compound & space group & system & method & result & expt. \\
\hline
Li3In & Fm-3m & at 3 GPa & BEEF-vdW & density of states within about 0.2 eV of the Fermi level 0.377 states/eV per atom; mean Fermi velocity 8.774 10⁵ m/s & - \\
tetragonal CoSi$_{2}$ & I4/mcm & at p = 3 GPa & DFT-r2SCAN & density of states within about 0.2 eV of the Fermi level 0.314 states/eV per atom & - \\
tetragonal Sc$_{2}$Te & P4/nmm & - & TM & density of states within about 0.2 eV of the Fermi level 0.859 states/eV per atom & - \\
tetragonal FePd & I4$_{1}$/amd & biaxial ε$_{∥}$ = +0.5%, (001) plane & DFT-PBEsol & density of states within about 0.2 eV of the Fermi level 1.031 states/eV per atom; mean Fermi velocity 2.858 10⁵ m/s; spin polarisation near the Fermi level -72.99 %; largest spin moment on one atom 2.953 μB; energy relative to the unstrained cell 0.500 meV/atom; mean in-plane stress, positive in tension 1.128 GPa & unstrained FePd (CuAu type, P4/mmm): ordered moment = 2.9 μB (for Fe, ordered state) \\
cubic W$_{3}$Te & Pm$\bar{3}$n & - & r2SCAN-L & density of states within about 0.2 eV of the Fermi level 0.644 states/eV per atom & - \\
orthorhombic CrB & Cmcm & +1.5% shear, axes [001] and [010] & DFT-PBEsol & density of states within about 0.2 eV of the Fermi level 0.664 states/eV per atom; mean Fermi velocity 3.420 10⁵ m/s; energy relative to the unstrained cell 1.358 meV/atom; shear stress 3.578 GPa & - \\
trigonal Ta$_{3}$Nb$_{3}$CN$_{2}$ & P3m1 & - & DFT-r2SCAN & density of states within about 0.2 eV of the Fermi level 0.404 states/eV per atom & - \\
SnC5Si2 & Amm2 & - & DFT (LDA) & density of states within about 0.2 eV of the Fermi level 0.201 states/eV per atom & - \\